{"compound": "Mg2C3", "space_group": "C2/m", "method": "DFT-LDA", "softest optical mode frequency at q = 0 (negative if unstable) [cm-1]": 234.3}
{"compound": "AlB2N3", "space_group": "Cm", "system": "external pressure of 7.5 GPa", "method": "rev-vdW-DF2", "softest optical mode frequency at q = 0 (negative if unstable) [cm-1]": 147.8, "isotropic average of the lattice thermal conductivity tensor at room temperature [W/m-K]": 160.8, "directionally averaged lattice thermal conductivity at room temperature without isotope scattering [W/m-K]": 168.0}
{"compound": "PbS2", "space_group": "I4/mcm", "method": "MACE-MPA-0 (machine-learned potential)", "softest optical mode frequency at q = 0 (negative if unstable) [cm-1]": 31.76}
{"compound": "Cu2YMg", "space_group": "Fm-3m", "method": "HSE", "softest optical mode frequency at q = 0 (negative if unstable) [cm-1]": 75.81}
{"compound": "Ga2NAs", "space_group": "P3m1", "system": "ε_biax = +1% in the (11-20) plane", "method": "r²SCAN", "softest optical mode frequency at q = 0 (negative if unstable) [cm-1]": 53.77}
{"compound": "W3Ti", "space_group": "Immm", "method": "HSE", "softest optical mode frequency at q = 0 (negative if unstable) [cm-1]": 147.8}
{"compound": "FeCeGe3", "space_group": "I4mm", "system": "under uniaxial strain of +1% in the [001] direction", "method": "CHGNet 0.3.0 (machine-learned potential)", "softest optical mode frequency at q = 0 (negative if unstable) [cm-1]": 38.53}
{"compound": "ZnPd2Sc", "space_group": "P4/mmm", "method": "r²SCAN", "softest optical mode frequency at q = 0 (negative if unstable) [cm-1]": 111.1, "basal-plane resistivity due to electron-phonon scattering at room temperature [μΩ·cm]": 29.89, "phonon-limited electrical resistivity ρ_c at room temperature [μΩ·cm]": 10.06, "λ": 0.321, "mean free path l_e of conduction electrons at room temperature [nm]": 7.237}
{"compound": "W4ZrSc", "space_group": "F-43m", "system": "ε_biax = -0.75% in the (111) plane", "method": "GGA-PBEsol", "softest optical mode frequency at q = 0 (negative if unstable) [cm-1]": 130.3}
{"compound": "CsRb2MgBr5", "space_group": "Immm", "system": "+1.5% biaxial strain in the (100) plane, other dimensions held", "method": "r²SCAN", "softest optical mode frequency at q = 0 (negative if unstable) [cm-1]": 35.93, "average high-frequency dielectric constant": 2.612, "isotropically averaged refractive index n(λ → ∞)": 1.616}
{"compound": "CoFeB2", "space_group": "Imm2", "method": "GGA-PBEsol", "softest optical mode frequency at q = 0 (negative if unstable) [cm-1]": 238.8}
{"compound": "AlCuCoIr", "space_group": "F-43m", "method": "GGA-PBEsol", "softest optical mode frequency at q = 0 (negative if unstable) [cm-1]": 166.5}
{"compound": "Pt5AlP", "space_group": "P4/mmm", "method": "GGA-PBEsol", "softest optical mode frequency at q = 0 (negative if unstable) [cm-1]": 68.54}
{"compound": "ZrLiCsBr4Cl2", "space_group": "C2", "method": "r²SCAN", "softest optical mode frequency at q = 0 (negative if unstable) [cm-1]": 23.25, "average high-frequency dielectric constant": 2.821, "isotropically averaged refractive index n(λ → ∞)": 1.680}
{"compound": "CuSnSb2", "space_group": "Cmmm", "method": "PET-MAD-S 1.6 (machine-learned potential)", "softest optical mode frequency at q = 0 (negative if unstable) [cm-1]": 58.87}
{"compound": "AuAg9", "space_group": "P4/mmm", "method": "PET-OMat-S (machine-learned potential)", "softest optical mode frequency at q = 0 (negative if unstable) [cm-1]": 27.43}
{"compound": "Heusler AlRu2Nb", "system": "+1.5% biaxial (001) strain at constant perpendicular cell length", "method": "rev-vdW-DF2", "softest optical mode frequency at q = 0 (negative if unstable) [cm-1]": 184.8}
{"compound": "Mg6Ni3RhCo2", "space_group": "Immm", "system": "ε_biax = -1% in the (001) plane", "method": "PET-MAD-S 1.6 (machine-learned potential)", "softest optical mode frequency at q = 0 (negative if unstable) [cm-1]": 73.98}
{"compound": "LaCO", "space_group": "C2/m", "method": "r²SCAN", "softest optical mode frequency at q = 0 (negative if unstable) [cm-1]": 89.45}
{"compound": "La2PtAl3", "space_group": "R-3m", "system": "at 2 GPa", "method": "HSE", "softest optical mode frequency at q = 0 (negative if unstable) [cm-1]": 86.33}
{"compound": "AuNi2CuN", "space_group": "P4/mmm", "method": "PET-OMat-S (machine-learned potential)", "softest optical mode frequency at q = 0 (negative if unstable) [cm-1]": 119.3}
{"compound": "W3MoV6", "space_group": "Amm2", "method": "r²SCAN", "softest optical mode frequency at q = 0 (negative if unstable) [cm-1]": 89.66}
{"compound": "Al4P2AsSb", "space_group": "P3m1", "method": "GGA-PBEsol", "softest optical mode frequency at q = 0 (negative if unstable) [cm-1]": 46.05, "isotropic average of the lattice thermal conductivity tensor at room temperature [W/m-K]": 25.46, "lattice thermal conductivity perpendicular to the c axis at room temperature [W/m-K]": 30.52, "directionally averaged lattice thermal conductivity at room temperature without isotope scattering [W/m-K]": 25.64}
{"compound": "InGaAsBi", "space_group": "P-4m2", "system": "keeping the InGaAsSb lattice", "method": "PET-OMat-S (machine-learned potential)", "softest optical mode frequency at q = 0 (negative if unstable) [cm-1]": 28.87}